{"formula": "Ni2Al3", "sg": "P-3m1", "case": "vacancy-mediated Ti diffusion, substituting for Ni, as a complex with a vacant Ni site", "xc": "PBEsol on r2SCAN geometries", "remark": "not checked against measurements", "vacancy–solute binding energy, positive for attraction [eV]": 1.34}